According to transition-state theory with Eckart tunneling on ωB97M-V//ωB97X-D3(BJ), MoF₆ + Al(C₂H₅)₃ → Mo(C₂H₅)F₅ + Al(C₂H₅)₂F (gas-phase ligand exchange) (remark: not checked against measurements) has a log10 P_rxn (per collision, T = 100 °C, high-pressure limit) of -7.1, a log10 P_rxn (per collision, T = 200 °C, high-pressure limit) of -6.8, a log10 P_rxn (per collision, T = 300 °C, high-pressure limit) of -6.6 and a log10 P_rxn (per collision, T = 400 °C, high-pressure limit) of -6.4.
At the transition-state theory on optB88-vdW//r²SCAN+rVV10 level, the reaction Hf(NO3)4 → HfN4O12* (with its ring open) at a full inhibitor layer of acetylacetone (enol) (bound by Hacac → C5H7O2* + ½ H2; 2.7 per nm²), less one molecule per cell, on clean (110) facet of W (1.48 nm² cell, gas at 10 Pa) (remark: not checked against measurements; an upper limit; with estimated vibrations) shows a lg of the reactive collision probability at the surface at 250 °C of 0.0.
At the transition-state theory on rev-vdW-DF2//r²SCAN+rVV10 level, the reaction Ru(chd)(CO)3 → C9H7O3Ru* + H* (by C-H scission, on the surface's metal atoms; Ru(chd)(CO)3 = tricarbonyl(1,3-cyclohexadiene)ruthenium) at a full inhibitor layer of butanethiol (bound by BuSH → C4H9S* + ½ H2; 5.6 per nm²) on clean (100) surface of TiN (1.78 nm² cell, gas at 10 Pa) (remark: not checked against measurements; from a constrained structure, not a true saddle; the inhibitors move aside, over an unknown barrier; the reference layer relaxed to a lower form; with estimated vibrations) shows a lg of the reactive collision probability at the surface at 250 °C of -56.3.
According to transition-state theory with Eckart tunneling on ωB97M-V//ωB97X-D3(BJ), the gas-phase conversion of AlH(CH₃)₂ to AlH(NH₂NH)(CH₃) via protonolysis by N₂H₄ with release of CH₄ (remark: this method missed its lab check on rates) has a log10 P_rxn (per collision, T = 100 °C, high-pressure limit) of -7.5, a log10 P_rxn (per collision, T = 200 °C, high-pressure limit) of -7.0, a log10 P_rxn (per collision, T = 300 °C, high-pressure limit) of -6.7 and a log10 P_rxn (per collision, T = 400 °C, high-pressure limit) of -6.4.
At the transition-state theory on r²SCAN+rVV10 level, the reaction N-H* + MoCl5 → N-MoCl4* + HCl at a full inhibitor layer of dichlorodimethylsilane (bound by SiMe2Cl2 + H* → SiC2H6Cl* + HCl; 2.6 per nm²) on a-Si₃N₄ surface bearing 4.3 NH₂ groups and 4.3 NH groups per nm² (1.16 nm² cell, gas at 10 Pa) (remark: not checked against measurements; from a constrained structure, not a true saddle; its edge-sharing tetrahedra may be unusually reactive; one patch of a glass that a learned potential made; the slab has a lower form; with estimated vibrations) shows a lg of the reactive collision probability at the surface at 400 °C of -8.0.
At the transition-state theory on r²SCAN+rVV10 level, the reaction MoOF4 → MoOF3* + F* on clean (110) facet of Mo (1.12 nm² cell, gas at 10 Pa) (remark: this method missed its lab check on sticking probabilities; an upper limit; no saddle was found) shows a lg of the reactive collision probability at the surface at 250 °C of 0.0.
At the transition-state theory on rev-vdW-DF2//r²SCAN+rVV10 level, the reaction OH* + Hhfac → hfac* + H2O (Hhfac = hexafluoroacetylacetone (enol)) on amorphous HfO₂ with 6.7 OH/nm² (1.19 nm² cell, gas at 10 Pa) (remark: this method missed its lab check on sticking probabilities; one patch of a glass that a learned potential made; with estimated vibrations) shows a lg of the reactive collision probability at the surface at 250 °C of -2.0.
At the transition-state theory with Eckart tunneling on ωB97M-V//ωB97X-D3(BJ) level, the gas-phase conversion of TaF₅ to Ta(HCOO)F₄ via protonolysis by HCOOH with release of HF (remark: this method missed its lab check on rates; overstated, as the saddle lies below the reactants) shows a log10 P_rxn (per collision, T = 100 °C, high-pressure limit) of -4.1, a log10 P_rxn (per collision, T = 200 °C, high-pressure limit) of -4.4, a log10 P_rxn (per collision, T = 300 °C, high-pressure limit) of -4.5 and a log10 P_rxn (per collision, T = 400 °C, high-pressure limit) of -4.6.